Computed values

We ran OFR2 on monoclinic Li3NaO4Pt (space group Cm) (remark: doubtful: it includes the strain energy of another functional's geometry) and found that its mixing enthalpy with respect to I4/m Li4PtO4 and I4/m Na4PtO4 is 35.80 meV/atom.
We ran r²SCAN on monoclinic Li2Na2O4Pt (space group Cm) (remark: doubtful: the cell and its end members may not have kept one structure) and found that its mixing enthalpy with respect to I4/m Li4PtO4 and I4/m Na4PtO4 is 46.20 meV/atom.